First-principles data

| crystal | system | theory | remark | lower limit of log10 of the uptake rate on Mo(110) over that on chlorinated HfO2 (250 °C) | lower limit of log10 of the uptake rate on Mo(110) over that on chlorinated HfO2 (400 °C) | lower limit of log10 of the uptake rate on Mo(110) over that on chlorinated HfO2 (550 °C) | upper limit of log10 of the uptake rate on Mo(110) over that on chlorinated HfO2 (250 °C) | upper limit of log10 of the uptake rate on Mo(110) over that on chlorinated HfO2 (400 °C) | upper limit of log10 of the uptake rate on Mo(110) over that on chlorinated HfO2 (550 °C) |
|---|---|---|---|---|---|---|---|---|---|
| bare Mo(110) versus chlorinated monoclinic HfO2(-111), with 2.3 terminal Cl and 6.9 bridging Cl per nm² | initial uptake of MoO2Cl2 with no inhibitor, precursor at 10 Pa | transition-state theory on optB88-vdW//r²SCAN+rVV10 (no better than guessing on published processes) | r2SCAN+rVV10 missed its lab check on sticking probabilities; first steps on ideal surfaces, not a film's selectivity; the limits are for a further step that takes 1 s or no time; this approach missed its lab check on selectivity; uptake on Mo(110) may be too high | 7.5 | 6.9 | 6.5 | 13.5 | 14.3 | 14.8 |